Simulation summary

clean Mo(110) surface, trimethylgallium adsorbed on a full inhibitor layer of (dimethylamino)trimethylsilane (bound by SiMe3(NMe2) → SiC5H14N* + ½ H2; 2.0 per nm²), less one molecule per cell,, 1.54 nm² cell / r2SCAN+rVV10 / shortest adsorbate–surface Ga–Mo distance (Ga of the adsorbate, Mo of the surface): 2.71 Å / Ga height of the precursor above the pristine layer's top heavy atom: -2.6 Å / net charge of the adsorbed molecule by Bader charge analysis: -0.64 e